Ca2AgZn3Ge4 in P-4m2, #115 was studied in r2SCAN meta-GGA, where its reflectance (450 nm) equals 50 %, its reflectance (550 nm) equals 46 %, its reflectance (633 nm) equals 53 % and its reflectance (650 nm) equals 54 %.
RbY2CuS4 in Cmcm, #63 was studied in r2SCAN meta-GGA, where its electron mass (along a) equals 0.33 m_e, its electron mass (along b) equals 1.0 m_e and its electron mass (along c) equals 2.3 m_e.